Crystal, Symmetry, System, Method, Result, observed
fcc Au, -, +1% [110] uniaxial strain, AM05, "density of states within about 0.2 eV of the Fermi energy 0.283 states/eV per atom; average Fermi velocity 13.40 10⁵ m/s; isotropically averaged Drude plasma energy 8.962 eV; ρ_0λ averaged over transport directions 8.338 10⁻¹⁶ Ω m²; strain energy 0.332 meV atom⁻¹; σ (uniaxial, tension positive) 0.706 GPa", "unstrained Au (Fm-3m): plasma energy = 9 eV (Drude, interband term separate)"
BaPdSnSi2, I4mm, -, DFT-PBEsol, bulk modulus B_0 81 GPa, -